Within DFT-PBE, Heusler FeCo<sub>2</sub>Ge [Fm-3m, No. 225] is found to have a frequency of the lowest Γ-point optical mode (negative values denote imaginary frequencies) of 200.7 1/cm.

Within DFT-PBE, Co<sub>2</sub>SeS [P-6m2, No. 187] is found to have a frequency of the lowest Γ-point optical mode (negative values denote imaginary frequencies) of 82.21 1/cm.

Within GFN1-xTB (tight binding), B6N5P [Cm] is found to have a frequency of the lowest Γ-point optical mode (negative values denote imaginary frequencies) of 274.4 1/cm.

CsRbClI [P4mm] was studied in MACE-MPA-0 (machine-learned potential), where its frequency of the lowest Γ-point optical mode (negative values denote imaginary frequencies) equals 23.94 1/cm.

Na2CoFeO4 [P-3m1] was studied in SevenNet-0 (machine-learned potential), where its frequency of the lowest Γ-point optical mode (negative values denote imaginary frequencies) equals 53.75 1/cm.

CdZnSSe [R3m, No. 160] (ε<sub>biax</sub> = +0.5% in the (0001) plane) was studied in PET-OMat-S (machine-learned potential), where its frequency of the lowest Γ-point optical mode (negative values denote imaginary frequencies) equals 48.27 1/cm.

ScInN<sub>2</sub> [R-3m, No. 166] was studied in WC, where its frequency of the lowest Γ-point optical mode (negative values denote imaginary frequencies) equals 137.5 1/cm.

platinum disulfide [P-3m1, No. 164] (ε<sub>biax</sub> = +1.6% in the (0001) plane) was studied in PET-MAD-S 1.6+D3(BJ) (machine-learned potential) (remark: doubtful: it relaxed to a cell whose proportions differ from the given one's by over 8%), where its frequency of the lowest Γ-point optical mode (negative values denote imaginary frequencies) equals 300.9 1/cm.

Within DFT-PBEsol, InGaAs<sub>2</sub> [P3m1, No. 156] (ε<sub>biax</sub> = +0.75% in the (11-20) plane) is found to have a frequency of the lowest Γ-point optical mode (negative values denote imaginary frequencies) of 44.67 1/cm.

Within PET-MAD-S 1.6 (machine-learned potential), titanium orthosilicate [Cmmm, No. 65] (ε<sub>biax</sub> = +3% in the (001) plane) is found to have a frequency of the lowest Γ-point optical mode (negative values denote imaginary frequencies) of 63.01 1/cm.

Co2FeCd [P4/mmm] was studied in MACE-MPA-0 (machine-learned potential), where its frequency of the lowest Γ-point optical mode (negative values denote imaginary frequencies) equals 120.2 1/cm.

Within DFT-PBE, SnSiGe<sub>2</sub> [P3m1, No. 156] (under uniaxial strain of +1.2% in the [11-20] direction) is found to have a frequency of the lowest Γ-point optical mode (negative values denote imaginary frequencies) of 40.97 1/cm.

NbMnCoAl [F-43m, No. 216] was studied in DFT (LDA), where its frequency of the lowest Γ-point optical mode (negative values denote imaginary frequencies) equals 220.6 1/cm.

Within PET-MAD-S 1.6 (machine-learned potential), BaAlGeH [P3m1, No. 156] (with the lattice vectors of SrAlGeH) is found to have a frequency of the lowest Γ-point optical mode (negative values denote imaginary frequencies) of 134.2 1/cm.

Within GFN1-xTB (tight binding), In<sub>3</sub>BN<sub>4</sub> [Pm, No. 6] is found to have a frequency of the lowest Γ-point optical mode (negative values denote imaginary frequencies) of -463.5 1/cm.

MoCoNi<sub>2</sub> [F-43m, No. 216] was studied in SevenNet-l3i5 (machine-learned potential), where its frequency of the lowest Γ-point optical mode (negative values denote imaginary frequencies) equals 114.3 1/cm.

CdHg<sub>4</sub>S<sub>5</sub> [R3m, No. 160] was studied in Stillinger-Weber (force field), where its frequency of the lowest Γ-point optical mode (negative values denote imaginary frequencies) equals 33.77 1/cm.

Sn<sub>4</sub>S<sub>2</sub>SeTe [C2/m, No. 12] was studied in MACE-MPA-0 (machine-learned potential), where its frequency of the lowest Γ-point optical mode (negative values denote imaginary frequencies) equals -37.00 1/cm.

Cd<sub>2</sub>BeS<sub>2</sub>Se [Imm2, No. 44] was studied in DFT-PBEsol, where its frequency of the lowest Γ-point optical mode (negative values denote imaginary frequencies) equals 55.15 1/cm, its average high-frequency dielectric constant equals 6.406 and its zero-frequency electronic refractive index (directional average) equals 2.531.

stannite-type Cu<sub>2</sub>HgSiTe<sub>4</sub> (ε<sub>biax</sub> = -1.2% in the (001) plane) was studied in DFT-PBEsol, where its frequency of the lowest Γ-point optical mode (negative values denote imaginary frequencies) equals 34.13 1/cm.

TaNbCN [P6<sub>3</sub>mc, No. 186] was studied in PET-OMat-S (machine-learned potential), where its frequency of the lowest Γ-point optical mode (negative values denote imaginary frequencies) equals 73.99 1/cm.

Sr<sub>2</sub>PdO<sub>3</sub> [Immm, No. 71] (ε<sub>biax</sub> = +1.2% in the (001) plane) was studied in DFT-r2SCAN, where its frequency of the lowest Γ-point optical mode (negative values denote imaginary frequencies) equals -56.06 1/cm.

An ultrathin sheet of indium monoselenide (under an in-plane biaxial strain of +2%) was studied in DFT-PBE, where its frequency of the lowest Γ-point optical mode (negative values denote imaginary frequencies) equals 39.10 1/cm.

Cd<sub>2</sub>SSe [P3m1, No. 156] (P = 0.5 GPa) was studied in Stillinger-Weber (force field), where its frequency of the lowest Γ-point optical mode (negative values denote imaginary frequencies) equals 85.10 1/cm.